Simulation summary

With PBEsol, we obtain for the neutral titanium vacancy in Co₉V₂Ti (P4/mmm) (supercell size: 48 atoms) an average displacement of first-nearest-neighbor atoms away from the defect site of -0.085 Å and a maximum atomic displacement in the host lattice of 0.133 Å.
Calculations on Co₃Ti₂Sc (101) (P4/mmm) (11.3 Å thick layer) with r2SCAN+rVV10 (remark: doubtful) yield a magnetic moment of 0.35 μB per atom.
With BEEF-vdW, we obtain for the neutral chlorine vacancy in ReOCl₄ (I4) (supercell size: 30 atoms) a net spin magnetic moment per cell of 6 μ_B and a maximum atom-resolved spin moment of 1.218 μ_B.
Calculations on HfCu₂SSe₂ (001) (C2/m) (19.9 Å thick layer) with r2SCAN yield a theoretical energy gap of 0.72 eV.
Calculations on BiAg₆PSe₈ (F4̄3m) with PET-OMAD-S (machine-learned potential) yield a bulk modulus of 50 GPa.
Calculations on the (110) surface of TaNi2Al3 (P4/mmm) (6.1 Å film) with WC yield a mean density of states in a window of roughly ±0.2 eV centred on EF of 0.655 states/eV per atom.
Calculations on Al₃Fe₄Ta (P4/mmm) with PBEsol yield a formation energy of -0.36 eV per atom.
With MACE-MPA-0 (machine-learned potential), we obtain for Co₂La₂Mg (Immm) (remark: doubtful: it relaxed to a cell whose proportions differ from the given one's by over 8%) a Hill shear modulus of 10.76 GPa, an aggregate Young's modulus Y (VRH) of 29.92 GPa, a Hill-averaged Poisson ratio of 0.390, a longitudinal wave velocity of the polycrystalline aggregate of 3.102 km s⁻¹, a transverse elastic wave velocity in the polycrystal of 1.318 km s⁻¹ and an elastic-constant Debye temperature TD of 157.1 K.
With PBEsol, we obtain for CaHfV2O8 (I-4m2) a single-crystal elastic constant C33 of 349.8 GPa, a single-crystal elastic constant C44 of 46.27 GPa, a Hill-averaged Poisson ratio of 0.333, a longitudinal wave velocity of the polycrystalline aggregate of 6.699 km s⁻¹, a transverse elastic wave velocity in the polycrystal of 3.353 km s⁻¹ and an elastic-constant Debye temperature TD of 484.6 K.
Calculations on Al₆AuPd₅ (001) (P2/m) (6.5 Å thick layer) with HSEsol yield a theoretical energy gap of 0.00 eV.
Calculations on Ga₂VO₄ (Imma) with r2SCAN+D3(BJ) yield a mean density of states in a window of roughly ±0.4 eV centred on EF of 0.314 states/eV per atom and a maximum atom-resolved spin moment of 2.224 μ_B.
Calculations on the neutral cadmium vacancy (site 2 of 2) in Zn₃Cd₂Mg₂O₇ (R3m) (supercell size: 42 atoms) with r2SCAN (remark: doubtful: the moment doesn't fit the electron count, so bands are partly filled on this k-mesh) yield a net spin magnetic moment per cell of 1.792 μ_B and a maximum atom-resolved spin moment of 0.468 μ_B.